Computed values

| Formula | Symmetry | System | Functional | Remark | Result |
|---|---|---|---|---|---|
| 4H-carborundum | - | titanium–silicon complex (Ti_Si–Si_C), 4H polytype, charge -1, spin 1/2, on the quasi-cubic site of C and the quasi-cubic site of Si, about Cs symmetry, nucleus: C with 4 Si at 1.87 to 1.89 Å, 3.99 Å from the atom with the most spin, mean of 2 alike | PBEsol on HSE06 geometries | - | isotropic ¹³C hyperfine coupling constant 36.0 MHz; b(¹³C) (where A∥ = a + 2b) 0.99 MHz; net unpaired spin inside the atomic Voronoi polyhedron 0.015 electrons |
| C (carbon) | No. 227 | technetium on a lattice site, charge 0, spin 1/2, about D2d symmetry, nucleus: C with 4 C at 1.53 to 1.55 Å, 4.38 Å from the atom with the most spin, mean of 4 alike | r2SCAN on HSE06 geometries | in a test radical the isotropic part was over 25% off the all-electron value | isotropic ¹³C hyperfine coupling constant 1.16 MHz; b(¹³C) (where A∥ = a + 2b) 0.23 MHz |